Simulation summary

1. hexagonal Fe₃Pt₂ (#194): r2SCAN magnetic moment per atom 2.12 μB/atom
2. orthorhombic HfZr₂C₂ (#71): PBEsol Debye temperature derived from elastic moduli 493.9 K
3. tetragonal MgBePb₂P₄ (#82): PET-OMat-S (machine-learned potential) lowest ω_opt(Γ) (< 0 if imaginary) 63.32 cm-1
4. tetragonal tungsten carbide (#129), +0.75% equibiaxial strain in (100): r2SCAN D(E) averaged from about 0.2 eV below to about 0.2 eV above E_F 0.463 states/eV per atom, average Fermi velocity 7.358 10⁵ m/s, E(ε) − E(0) 1.952 meV per atom, mean in-plane stress (negative in compression) 4.474 GPa
5. D1a WNi₄, in the MnNi₄ lattice: HSE12 calculated band-gap energy 0.00 eV
6. WInO4 (P-3m1), -3% biaxial strain in the (10-10) plane: r2SCANh calculated minimum vertical band gap 4.698 eV
7. tetragonal copper gallium telluride (#140): PBEsol D(E) averaged from about 0.2 eV below to about 0.2 eV above E_F 0.390 states/eV per atom
8. monoclinic Ca₈Te₃SeCl₈ (#12): r2SCAN average electron effective mass 0.72 m_e
9. tetragonal GeSc₂Te₄ (#119): MACE-MPA-0 (machine-learned potential) enthalpy of formation -0.83 eV atom⁻¹
10. rhombohedral Al₆N₅Sb (#146): r2SCAN0 atomic volume 12.4 A^3/atom
11. monoclinic ZrTa₂TiO₈ (#10), external pressure of 7.5 GPa: HSE06 calculated band-gap energy 0.00 eV
12. RuCu3Al6 (P3m1): SevenNet-0 (machine-learned potential) lowest ω_opt(Γ) (< 0 if imaginary) 58.38 cm-1
13. orthorhombic carbon diselenide (#64): M06-HF onset of the high-absorption region (α ≥ 10/μm) 8.078 eV, reflectivity at 589 nm 8.622 %, optical constant n at 589 nm 1.831, extinction coefficient at 589 nm 0.000, optical constant n at 193 nm 2.191, extinction coefficient at 193 nm 0.000
14. trigonal Sn₃S₃Se₂Te (#156), -0.8% equibiaxial strain in (0001): rev-vdW-DF2 atomic volume 25.3 A^3/atom
15. trigonal Eu₂SiN₂O₂ (#164): PBEsol D(E) averaged from about 0.2 eV below to about 0.2 eV above E_F 1.476 states/eV per atom, spin polarization P close to the Fermi level 99.84 %, maximum atom-resolved spin moment 6.019 μ_B
16. monoclinic Pd₅NiGe₄ (#6): PBEsol enthalpy of formation -0.44 eV atom⁻¹